DFT results

Ni2SrGe (P6_3/mmc), neutral missing Ni atom, 32-atom host supercell, chemical potentials taken from the elemental phases | HSE06 (remark: doubtful: it includes the strain energy of another functional's geometry) | ΔE_f 0.7 eV